First-principles data

Formula  Symmetry  Method  Remark  Energy relative to the R3c structure [meV/atom]
lithium tantalate  P4/mbm, No. 127  WC  doubtful: it includes the strain energy of another functional's geometry  77.28